Computed values

[r2SCAN on HSE06 geometries] α-Al2O3, Ga incorporated on the Al sublattice neighboring interstitial Cu (Ga_{Al}–Cu_{i}), charge 0, spin 1/2, about C3 symmetry, nucleus: Cu with 1 Ga at 2.10 Å, 6 O at 2.12 to 2.17 Å and 1 Al at 2.28 Å, part of the defect, 2.1 Å from the atom with the most spin (remark: transition-metal guests' couplings missed their lab check; this charge is never the stable one; much of the isotropic part may be the PAW potential's error; the orbital term is left out, and may be large): ⁶³Cu isotropic hyperfine constant = 972 MHz
[HSE06] monoclinic HfO2 [P21/c], Lu on Hf's site next to interstitial Cu, charge -1, spin 1/2, about C1 symmetry, nucleus: Cu with 4 O at 1.96 to 2.34 Å, 3 Hf at 2.59 to 2.74 Å and 1 Lu at 2.64 Å, part of the defect and with the most spin (remark: transition-metal guests' couplings missed their lab check; this charge is never the stable one): ⁶³Cu isotropic hyperfine constant = 1935 MHz, ⁶³Cu anisotropic hyperfine constant b (A∥ = a + 2b) = 43.5 MHz